DFT results

| Crystal | Space group | System | Functional | Remark | Result | measured |
|---|---|---|---|---|---|---|
| Na2MgSc2S5 | R3m | - | r2SCAN+rVV10 | - | magnetic moment per atom 0.0 Bohr magnetons per atom | - |
| LaBr2 | P63/mmc | - | DFT-PBE | - | volumetric mass density 4.24 g/cm³; formation energy ΔE_cp relative to the most competing phases 4 meV atom⁻¹; energy of cohesion 4.15 eV per atom | - |
| Mn2Sb2Te5 | P63/mmc | - | a test of r2SCAN's magnetic order (no splitting calculated) | - | HSE06-calculated average altermagnetic (AM) splitting of opposite-spin bands 0.000 eV | - |
| LiV2F6 | P42/mnm | - | r2SCANh | - | V/N 11 Å³ per atom | - |
| NiMnO3 | R3c | transition: Curie | r2SCAN+U fit to orders | - | mean-field Curie temperature from energy mapping 258 K; Weiss temperature θ from a fit to spin-configuration energies -12 K; magnon bandwidth W from a fit to the energies of magnetic configurations 86 meV; spin stiffness D (fit to magnetic orderings) 301 meV Å² | - |
| Ba3TiS5 | No. 140 | element: Ba | PBEsol, harmonic | - | PBEsol frequency of the lowest zone-center optical mode (imaginary given as negative) 45 1/cm; highest zone-centre vibrational frequency in PBEsol neglecting LO–TO splitting 468 1/cm; min ω_ph(q) over cell-doubling q (PBEsol, < 0 if imaginary) 23 1/cm; PBEsol minimum phonon frequency ω_min (negative if imaginary, otherwise set to 0) 0 1/cm; highest phonon frequency calculated with PBEsol 493 1/cm; PBEsol mean phonon frequency ⟨ω⟩ 168 1/cm | - |
| NiPSe3 | No. 148 | - | r2SCAN+rVV10 | - | calculated E_gap 1.3 eV | NiPSe3 (C2/m): optical gap = 1.2 eV |
| LiInSi2O6 | C2/c | - | hybrid DFT (HSE06) | - | calculated E_g^dir 5.84 eV | - |
| Mn2N | P42/mnm | - | DFT (r2SCAN) | - | volumetric mass density 6.03 g/cm³; formation energy ΔE_cp relative to the most competing phases 5 meV atom⁻¹; energy of cohesion 4.24 eV per atom; electronic DOS g(E_F) 0.29 per eV per atom | Mn2N (phase not stated): density = 6.51 g/cm³ (X-ray) |
| Cs4Ag3Au | P4/mmm | - | DFT (r2SCAN) | - | V/N 42 Å³ per atom | - |
| Sc3SnB4 | No. 187 | - | DFT-PBE | - | compression modulus 134 GPa | - |
| CsCoBr3 | No. 194 | - | DFT-PBE | - | volumetric mass density 4.37 g/cm³; formation energy ΔE_cp relative to the most competing phases 20 meV atom⁻¹; energy of cohesion 2.92 eV per atom | - |
| SrGe4O9 | No. 150 | - | hybrid DFT (HSE06) | - | calculated E_g^dir 5.22 eV; volumetric mass density 4.84 g/cm³; formation energy ΔE_cp relative to the most competing phases -19 meV atom⁻¹ | - |
| KB3C | No. 62 | - | hybrid DFT (HSE06) | - | calculated E_gap 1.6 eV | - |
| YB6C2 | No. 65 | - | DFT (r2SCAN) | - | V/N 10 Å³ per atom | - |
| NdRuSi | No. 129 | - | DFT (r2SCAN) | - | compression modulus 85 GPa | - |
| LuOCl | No. 166 | - | HSE06+D3 | - | calculated E_g^dir 6.33 eV; volumetric mass density 7.04 g/cm³; formation energy ΔE_cp relative to the most competing phases -101 meV atom⁻¹ | - |
| MnSnTe2 | No. 141 | - | DFT (r2SCAN) | - | volumetric mass density 6.21 g/cm³; energy of cohesion 3.10 eV per atom | - |
| NaGdO2 | No. 141 | - | DFT-PBE | - | shear modulus 51 GPa; modulus of elasticity in tension 130 GPa | - |
| NbP2O7 | P-1 | - | DFT (r2SCAN) | the magnetic order is undecided | largest site-resolved magnetic moment 0.49 Bohr magnetons; J_s 0.08 T; FM stabilisation energy against the most favourable competing order 0.0 meV per magnetic atom | - |
| FeAsO4 | No. 74 | element: Li | r2SCAN+U | - | gravimetric capacity when filled with Li 68 mAh/g | - |
| TiBeGe | P4/nmm | - | DFT (r2SCAN) | - | compression modulus 136 GPa | - |
| W5Ge3 | I4/mcm | - | DFT (r2SCAN) | - | formation energy per atom 0.2 eV per atom | - |
| MgNi11H6 | No. 164 | - | DFT-PBE | - | volumetric mass density 7.58 g/cm³; formation energy ΔE_cp relative to the most competing phases 55 meV atom⁻¹; energy of cohesion 3.75 eV per atom; electronic DOS g(E_F) 0.89 per eV per atom | - |